Simulation summary

Calculations on trigonal Co7 Ni4 Ru1 (space group P3m1) with r²SCAN yield an electronic density of states near the Fermi level (within about 0.4 eV) of 0.875 states/eV per atom, a near-E<sub>F</sub> spin polarization of -55.17 % and a highest spin magnetic moment among all atomic sites of 2.061 μB. With r²SCAN+rVV10, we obtain for trigonal Ag1 In5 Ni2 Pd2 (space group P3m1) an electronic density of states near the Fermi level (within about 0.4 eV) of 0.403 states/eV per atom. Calculations on the neutral O<sub>i</sub> defect in tetragonal Ca2 Ga1 P3 Pt7 (space group I-4m2) (supercell size: 26 atoms) with r²SCAN yield an electronic density of states near the Fermi level (within about 0.4 eV) of 0.321 states/eV per atom. Calculations on N substituting for O in GdNiO3 (space group R-3c) (8.33% N) with HSE06 (remark: doubtful: the cells may differ in a second way, such as a distortion that only some of them made, so their differences needn't come from the stated change) yield an electronic density of states near the Fermi level (within about 0.4 eV) of 0.069 states/eV per atom. With HSE12, we obtain for Sn4C2PSe (space group Amm2) an electronic density of states near the Fermi level (within about 0.4 eV) of 0.149 states/eV per atom. With r²SCAN, we obtain for orthorhombic Ag1 Au1 Sb2 Sn2 (space group Pca2<sub>1</sub>) an electronic density of states near the Fermi level (within about 0.4 eV) of 0.323 states/eV per atom. Calculations on Ca2CoNiN2 (space group P42/mnm) with r²SCAN yield an electronic density of states near the Fermi level (within about 0.4 eV) of 0.350 states/eV per atom, a near-E<sub>F</sub> spin polarization of 46.82 % and a highest spin magnetic moment among all atomic sites of 1.262 μB. Calculations on a neutral Pt-on-Au antisite in Pt4PdAu (space group P4/mmm) (24-atom cell) with BEEF-vdW yield an electronic density of states near the Fermi level (within about 0.4 eV) of 1.480 states/eV per atom.